Simulation summary

r2SCAN meta-GGA gives the point defect Bi(Si) in 3C-carborundum [No. 216] (sublattice concentration 1/16) (remark: doubtful: it includes the strain energy of another functional's geometry) a substitution energy of 6.3 eV. MACE-MPA-0 (machine-learned potential) gives the point defect S(C) in AlTiC2 [No. 166] (sublattice concentration 1/14) a substitution energy of -1.7 eV.